Simulation summary

| crystal | space group | functional | polycrystalline shear wave velocity [km s⁻¹] | Debye temperature from elastic wave velocities [K] |
|---|---|---|---|---|
| Ca₃Ba₃AsP₅ | R3 | PBEsol | 2.691 | 291.9 |
| SnNiMn | P6₃/mmc | PBEsol | 2.310 | 317.8 |
| InHgTlBrCl₅ | P1 | r2SCAN | 1.030 | 109.5 |
| Ru₃Nb₂Ta₁₀ | Cm | MACE-MPA-0 (machine-learned potential) | 2.386 | 309.8 |
| GaAlCuAgSe₄ | Pm | PET-MAD-S 1.6 (machine-learned potential) | 2.067 | 242.1 |
| GaAl₃Ir₂Zr₂ | Cm | SevenNet-l3i5 (machine-learned potential) | 1.502 | 197.4 |
| Mn₆GdCe₂Si₆ | Fmmm | SevenNet-0 (machine-learned potential) | 2.644 | 350.2 |
| Ni₄Pt₃CoFe | Cm | EAM (force field) | 1.957 | 287.6 |